Simulation summary

We ran r2SCAN+D3(BJ)-ATM on orthorhombic KRb3F8 (Immm) (remark: doubtful: the cell and its end members may not have kept one structure) and found that its E_mix (ref. RbF2 and KF2, both I4/mmm) is 3.596 meV/atom.